Computed values

Al3As2P (Cmc21) by r2SCAN (remark: doubtful: it includes the strain energy of another functional's geometry) => energy of mixing from AlP and AlAs in the P63mc structure 2.241 meV/atom